DFT results

orthorhombic SnPb2Se3 (Cmmm), (010) slab, 9.1 Å thick layer by SCAN+rVV10 -> ionization potential 4.25 eV